First-principles data

reaction MoO2(acac)2* → MoO2(CH3C(O)CC(CH3)O)(acac)* + H* on Mo(110) precovered with 9.1 H per nm², 1.75 nm² cell, acac: acetylacetonate | harmonic transition-state theory on optB88-vdW//rev-vdW-DF2 (remark: the same calculation in rev-vdW-DF2 missed its lab check on clean surfaces' barriers; may be too fast, as any rise to the separated fragments isn't counted) | log10 k$_{f}$(200 °C) in s⁻¹ 7.0 | log10 k$_{f}$(300 °C) in s⁻¹ 8.0 | log10 k$_{f}$(400 °C) in s⁻¹ 8.8 | log10 of the reactive sticking coefficient at 300 °C, neglecting site blocking by the layer 0.0
the reaction C2H5* + O* → C2H4* + OH* on Ir(211) | harmonic transition-state theory on rev-vdW-DF2 (remark: this method missed its lab check on barriers) | log10 of the forward rate constant in s⁻¹ at 200 °C, per site at unit coverages -1.2 | log10 of the forward rate constant in s⁻¹ at 300 °C, per site at unit coverages 1.2 | log10 of the forward rate constant in s⁻¹ at 400 °C, per site at unit coverages 3.0 | log₁₀(k_−1/s⁻¹), reverse step, per site with θ = 1 for each reacting adsorbate, T = 300 °C -2.0
reaction Ru(dmpd)* → Ru* + dmpd* on Ru(0001), dmpd: 2,4-dimethylpentadienyl | harmonic transition-state theory on optB88-vdW//rev-vdW-DF2 (remark: the same calculation in rev-vdW-DF2 missed its lab check on barriers; the barrier may be too low, as DFT didn't follow the whole path) | log10 k$_{f}$(200 °C) in s⁻¹ 3.7 | log10 k$_{f}$(300 °C) in s⁻¹ 5.1 | log10 k$_{f}$(400 °C) in s⁻¹ 6.1 | log₁₀(k_−1/s⁻¹), reverse step, per site with θ = 1 for each reacting adsorbate, T = 300 °C 3.1
bond scission of adsorbed (CH$_{3}$)$_{3}$CNH$_{2}$ that gives CH$_{3}$C(CH$_{2}$)(CH$_{3}$)NH$_{2}$* and H* on rhodium (111) | harmonic transition-state theory on rev-vdW-DF2 (remark: this method missed its lab check on barriers) | log10 k$_{f}$(200 °C) in s⁻¹ 6.9 | log10 k$_{f}$(300 °C) in s⁻¹ 7.9 | log10 k$_{f}$(400 °C) in s⁻¹ 8.6 | log₁₀(k_−1/s⁻¹), reverse step, per site with θ = 1 for each reacting adsorbate, T = 300 °C 7.4 | log10 of the reaction probability per gas-surface collision at 300 °C 0.0
reaction Al(CH3)3* → Al(CH3)2* + CH3* on Al-terminated θ-CuAl2(001) precovered with 1.6 dmap per nm², 1.83 nm² cell, dmap: 1-dimethylamino-2-propoxide | harmonic transition-state theory on r²SCAN+rVV10//rev-vdW-DF2 (remark: the same calculation in rev-vdW-DF2 missed its lab check on clean surfaces' barriers; the layer rearranges into a higher form than its reference, and a lower one may exist; may be too fast, as any rise to the separated fragments isn't counted) | log10 k$_{f}$(200 °C) in s⁻¹ 11.2 | log10 k$_{f}$(300 °C) in s⁻¹ 11.5 | log10 k$_{f}$(400 °C) in s⁻¹ 11.7 | log10 of the reactive sticking coefficient at 300 °C, neglecting site blocking by the layer 0.0
dissociation of adsorbed Co(CH$_{2}$CHCH$_{2}$) into adsorbed Co and adsorbed CH$_{2}$CHCH$_{2}$ on the Si-terminated CoSi$_{2}$(111) surface | harmonic transition-state theory on r²SCAN+rVV10//rev-vdW-DF2 (remark: the same calculation in rev-vdW-DF2 missed its lab check on barriers) | log10 k$_{f}$(200 °C) in s⁻¹ 4.8 | log10 k$_{f}$(300 °C) in s⁻¹ 6.2 | log10 k$_{f}$(400 °C) in s⁻¹ 7.2 | log₁₀(k_−1/s⁻¹), reverse step, per site with θ = 1 for each reacting adsorbate, T = 300 °C 8.3
NH$_{2}$_ads + O_ads → NH_ads + OH_ads on the Si termination of hexagonal MoSi$_{2}$(10$\bar{1}$1) | harmonic transition-state theory on RPBE//rev-vdW-DF2 | log10 of the forward rate constant in s⁻¹ at 200 °C, per site at unit coverages 2.5 | log10 of the forward rate constant in s⁻¹ at 300 °C, per site at unit coverages 4.5 | log10 of the forward rate constant in s⁻¹ at 400 °C, per site at unit coverages 5.9 | log₁₀(k_−1/s⁻¹), reverse step, per site with θ = 1 for each reacting adsorbate, T = 300 °C 9.0
reaction Ni(Cp)* → Ni(cyclo[CCHCHCHCH])* + H* on Ni/Si-terminated NiSi(010) (axes b < a < c) | harmonic transition-state theory on rev-vdW-DF2 (remark: this method missed its lab check on barriers) | log10 k$_{f}$(200 °C) in s⁻¹ -0.1 | log10 k$_{f}$(300 °C) in s⁻¹ 2.3 | log10 k$_{f}$(400 °C) in s⁻¹ 4.0 | log₁₀(k_−1/s⁻¹), reverse step, per site with θ = 1 for each reacting adsorbate, T = 300 °C 3.2
reaction of adsorbed MoO(NH)Cl$_{2}$ with adsorbed H to produce adsorbed MoO(NH)Cl and HCl on the Mo/N-terminated (001) surface of β-Mo$_{2}$N | harmonic transition-state theory on optB88-vdW//rev-vdW-DF2 (remark: the same calculation in rev-vdW-DF2 missed its lab check on barriers; the program warned about an electronic state; only an estimate, as no saddle converged) | log10 of the forward rate constant in s⁻¹ at 200 °C, per site at unit coverages -11.4 | log10 of the forward rate constant in s⁻¹ at 300 °C, per site at unit coverages -7.0 | log10 of the forward rate constant in s⁻¹ at 400 °C, per site at unit coverages -3.8 | log₁₀(k_−1/s⁻¹), reverse step, per site with θ = 1 for each reacting adsorbate, T = 300 °C 11.6
surface reaction Ti(NH$_{2}$)Cl$_{2}$* + H* ⟶ Ti(NH$_{2}$)Cl* + HCl* on the N/Ti-terminated TiN(100) slab | harmonic transition-state theory on r²SCAN+rVV10//rev-vdW-DF2 (remark: the same calculation in rev-vdW-DF2 missed its lab check on barriers; only an estimate, as no saddle converged; a reactant or product has no intact minimum) | log10 of the forward rate constant in s⁻¹ at 200 °C, per site at unit coverages -10.9 | log10 of the forward rate constant in s⁻¹ at 300 °C, per site at unit coverages -6.6 | log10 of the forward rate constant in s⁻¹ at 400 °C, per site at unit coverages -3.5
elementary step SiH$_{2}$Br$_{2}$* + * → SiH$_{2}$Br* + Br* on TaSi$_{2}$(10$\bar{1}$2) with Si termination | harmonic transition-state theory on RPBE//rev-vdW-DF2 (remark: it probably has a faster way to split) | log10 k$_{f}$(200 °C) in s⁻¹ 10.9 | log10 k$_{f}$(300 °C) in s⁻¹ 11.2 | log10 k$_{f}$(400 °C) in s⁻¹ 11.4 | log₁₀(k_−1/s⁻¹), reverse step, per site with θ = 1 for each reacting adsorbate, T = 300 °C 5.7 | log10 of the reaction probability per gas-surface collision at 300 °C -5.8
reaction Pt(MeCp)(CH3)3* → Pt(MeCp)(CH3)2* + CH3* on Si-terminated PtSi(011) (axes b < a < c) | harmonic transition-state theory on rev-vdW-DF2 (remark: this method missed its lab check on barriers) | log10 k$_{f}$(200 °C) in s⁻¹ 6.9 | log10 k$_{f}$(300 °C) in s⁻¹ 7.9 | log10 k$_{f}$(400 °C) in s⁻¹ 8.7 | log₁₀(k_−1/s⁻¹), reverse step, per site with θ = 1 for each reacting adsorbate, T = 300 °C -16.3 | log10 of the reaction probability per gas-surface collision at 300 °C -1.8
the reaction Al(CH3)3Br* → Al(CH3)3* + Br* on Al-terminated Al3Ta(110) | harmonic transition-state theory on RPBE//rev-vdW-DF2 (remark: only an estimate, as no saddle converged) | log10 k$_{f}$(200 °C) in s⁻¹ 11.8 | log10 k$_{f}$(300 °C) in s⁻¹ 12.2 | log10 k$_{f}$(400 °C) in s⁻¹ 12.5 | log₁₀(k_−1/s⁻¹), reverse step, per site with θ = 1 for each reacting adsorbate, T = 300 °C 11.4
reaction Si(CH3)2(OCH(CH2N(CH3)2)(CH3))* → dmap* + Si(CH3)2* on Cu(111), dmap: 1-dimethylamino-2-propoxide | harmonic transition-state theory on optB88-vdW//rev-vdW-DF2 (remark: the same calculation in rev-vdW-DF2 missed its lab check on barriers) | log10 k$_{f}$(200 °C) in s⁻¹ 1.1 | log10 k$_{f}$(300 °C) in s⁻¹ 3.2 | log10 k$_{f}$(400 °C) in s⁻¹ 4.8 | log₁₀(k_−1/s⁻¹), reverse step, per site with θ = 1 for each reacting adsorbate, T = 300 °C 9.0
elementary step CH$_{3}$OH* + * → CH$_{3}$* + OH* on Si-terminated TiSi$_{2}$(111) in the C54 phase | harmonic transition-state theory on rev-vdW-DF2 (remark: this method missed its lab check on barriers; a structure isn't fully relaxed) | log10 k$_{f}$(200 °C) in s⁻¹ 4.2 | log10 k$_{f}$(300 °C) in s⁻¹ 5.9 | log10 k$_{f}$(400 °C) in s⁻¹ 7.2 | log₁₀(k_−1/s⁻¹), reverse step, per site with θ = 1 for each reacting adsorbate, T = 300 °C -5.4 | log10 of the reaction probability per gas-surface collision at 300 °C -6.7
CH₃NCHC(CH₂)O* ⟶ CH₃NCC(CH₂)O* + H* at the Ni-terminated (100) facet of δ-phase Ni₂Si (lattice constants b < a < c) | harmonic transition-state theory on rev-vdW-DF2 (remark: this method missed its lab check on barriers) | log10 k$_{f}$(200 °C) in s⁻¹ 4.7 | log10 k$_{f}$(300 °C) in s⁻¹ 6.3 | log10 k$_{f}$(400 °C) in s⁻¹ 7.4 | log₁₀(k_−1/s⁻¹), reverse step, per site with θ = 1 for each reacting adsorbate, T = 300 °C 10.5